Calculated properties

| Formula | Space group | Theory | Cell volume per atom [Å^3/atom] |
|---|---|---|---|
| Na2MnZnP2 | P-4m2 | PBE | 18.7 |